First-principles data

L21 Co2FeAl, neutral Al monovacancy (V_Al), 32-atom supercell, elemental reference states; PET-OMat-S (machine-learned potential); formation energy: 3.42 eV
Cd3Zn3TeS2Se3 in P31m, neutral Te on the Se site (Te_Se), 36-atom supercell, elemental reference states; MACE-MPA-0+D3(BJ) (machine-learned potential); formation energy: 0.50 eV
CrF3 in R-3c, neutral F vacancy, 32-atom cell, Cr-rich; PBE; formation energy: 0.94 eV
LuThAl6 in P-6m2, neutral interstitial N atom (N_i), 24-atom supercell, elemental reference states; r2SCAN; formation energy: -0.87 eV
AgCrS2 in R3m, neutral Ag on the S site (Ag_S) (6-fold site), 28-atom supercell, elemental reference states; PBEsol; formation energy: 2.69 eV
Ti4Co7Ge6 in Im-3m, neutral Co-on-Ti antisite, 34-atom cell, from the pure elements; PBE; formation energy: 2.19 eV
BiSb3Te6 in Cm, neutral Te monovacancy (V_Te) (site 5 of 6), 30-atom supercell, elemental reference states; r²SCAN+rVV10 (remark: doubtful: it includes the strain energy of another functional's geometry); formation energy: 1.45 eV
Be2Zn3S4Se in R3m, neutral S monovacancy (V_S) (site 4 of 4), 40-atom supercell, elemental reference states; TPSS (remark: doubtful: it includes the strain energy of another functional's geometry); formation energy: 3.40 eV
ordered Ta0.4Nb0.6N in P-6m2, neutral Ta monovacancy (V_Ta), 40-atom supercell, elemental reference states; PET-MAD-S 1.6 (machine-learned potential); formation energy: 3.00 eV
TaAs2 in C2/m, neutral As monovacancy (V_As) (6-fold site), in-plane strain: -0.8% biaxial, plane: (010), cell size: 36 atoms, μ_As at the As-rich limit; PBEsol; formation energy: 2.83 eV
ordered AuAl1.25Ga0.75 in P-43m, neutral Al monovacancy (V_Al) (site 2 of 3), 24-atom supercell, elemental reference states; SevenNet-0 (machine-learned potential); formation energy: 0.86 eV
Hf2ZrSnO8 in Pmmm, neutral Hf monovacancy (V_Hf) (site 2 of 2), 24-atom supercell, elemental reference states; vdW-DF (remark: doubtful: it includes the strain energy of another functional's geometry); formation energy: 17.23 eV